## Te$_{8}$S (space group C2), (100) surface, 11.0-Å-thick slab
PBEsol results
surface energy: 0.20 J m-2

## AgCuAl$_{2}$ (space group P4mm), (110) surface, 7.9-Å-thick slab
SCAN results
remark: doubtful: it includes the strain energy of another functional's geometry
surface energy: 1.17 J m-2